Simulation summary

Formula, Space group, Method, Result
Al4 Co5 Fe1, P4/mmm, r²SCAN, density 6.69 g/cm³; energy above competing phases 16 meV/atom; cohesive energy 4.73 eV/atom; states at Fermi level 0.22 per eV per atom
Hf1 Mn2 O6, P-31m, r²SCAN, density 6.94 g/cm³; energy above competing phases -2 meV/atom; cohesive energy 5.93 eV/atom